DFT results

rhombohedral In2Al3P4Sb [R3m] was studied in TASK, where its calculated smallest direct gap equals 1.762 eV.
Ga3AlSb4 [Amm2] (+1.2% uniaxial strain along [001]) was studied in PBEsol (remark: doubtful: the gap is so narrow that the bands may be crossed or inverted), where its calculated smallest direct gap equals 0.118 eV.
Within r²SCAN50, orthorhombic AlB2PAs2 [Imm2] is found to have a calculated smallest direct gap of 4.367 eV.
Within LDA, trigonal Zn6S3Se2Te [P3m1] is found to have a calculated smallest direct gap of 0.199 eV.
Within r²SCAN50+SOC, MgY2SiO6 [R-3] is found to have a calculated smallest direct gap of 10.49 eV.
tetragonal dibarium silicate [I4/mmm] was studied in evGW0@r²SCAN, where its calculated smallest direct gap equals 4.938 eV.
tetragonal Ca4AsSeSCl [I-4m2] (ε_[100] = -1%, uniaxial) was studied in PBEsol, where its calculated smallest direct gap equals 1.236 eV.
Within HSE06, rhombohedral Ga7P3As3Sb [R3m] is found to have a calculated smallest direct gap of 0.617 eV.